We ran DFT-r2SCAN on AgBGeS4 [I-4] and found that its ΔHf is -0.39 eV/atom.
We ran DFT (LDA) on Sn2ZrS4Se2 [C2/m] (remark: doubtful: it includes the strain energy of another functional's geometry) and found that its ΔHf is -0.80 eV/atom.
When Cr2Ni2C [R-3m] is calculated with vdW-DF2, the ΔHf is 0.06 eV/atom.
When V15Ta [Cmmm] is calculated with PET-OMat-S (machine-learned potential), the ΔHf is 0.02 eV/atom.
We ran DFT-PBEsol on Nb4CrMoB4 [P4/m] and found that its ΔHf is -0.70 eV/atom.
We ran rev-vdW-DF2 on WMoSe4 [Cmm2] and found that its ΔHf is -0.61 eV/atom.
We ran TM on Mg4Zn3CdSe8 [C2] (remark: doubtful: it includes the strain energy of another functional's geometry) and found that its ΔHf is -0.90 eV/atom.
We ran PET-OMat-S (machine-learned potential) on CoNiSn [F-43m] (remark: not the ground state) and found that its ΔHf is 0.14 eV/atom.
When TaWCo6 [I4mm] is calculated with DFT-HSE06 (remark: doubtful: it includes the strain energy of another functional's geometry), the ΔHf is 0.41 eV/atom.
We ran DFT-HSE06 on HgCd2SSe2 [Imm2] and found that its ΔHf is -0.60 eV/atom.
When Ag2CuPTe4 [I-4] is calculated with LAK (remark: doubtful: it includes the strain energy of another functional's geometry), the ΔHf is -0.03 eV/atom.
When Mo2Ge3 [C2/m] is calculated with RPA@r2SCAN, the ΔHf is 0.03 eV/atom.
We ran DFT-HSE06 on B6AlPSb6 [Imm2] (remark: doubtful: it includes the strain energy of another functional's geometry) and found that its ΔHf is 0.20 eV/atom.
We ran PET-OMat-S (machine-learned potential) on Ga4Al3N3As4 [Imm2] and found that its ΔHf is -0.30 eV/atom.
When GePb8C3 [P3m1] is calculated with DFT-PBEsol, the ΔHf is 0.82 eV/atom.
When Al2Ga2N2PAs [Amm2] (Amm2 order with 50% unlike pairs) is calculated with DFT (LDA) (remark: doubtful: it includes the strain energy of another functional's geometry), the ΔHf is -0.62 eV/atom.